crystal, symmetry, system, theory, result
YSe2, P-1, -, HSE06 hybrid DFT, lattice constant a 9.353 Å; lattice constant b 4.470 Å; lattice constant c 7.630 Å; density 5.164 g/cm³; mean distance to the nearest neighbour 2.679 Å; mean distance from Se to its nearest neighbour 2.595 Å
Ga2AlBP4, P3m1, "neutral P-on-Al antisite, 32-atom cell, from the pure elements", PET-OMat-S (machine-learned potential), formation energy 2.48 eV